We ran DFT (r2SCAN) on Fe2Ni9Sb [No. 123] and found that its iron electric field gradient (Vzz) is -0.13 ×10²¹ V/m², its Fe quadrupolar asymmetry parameter ηQ is 0.00, its antimony electric field gradient (Vzz) is 6.60 ×10²¹ V/m², its Sb quadrupolar asymmetry parameter ηQ is 0.00, its modulus of the antimony nuclear quadrupole coupling e²Qq/h is 86.6 MHz and its highest ν_NQR(Sb) is 26.0 MHz.

We ran DFT (r2SCAN) on Y2HfSi2 [No. 127] and found that its average net Bader charge per Y atom is 1.52 e, its average net Bader charge per Hf atom is 0.55 e and its average net Bader charge per Si atom is -1.80 e.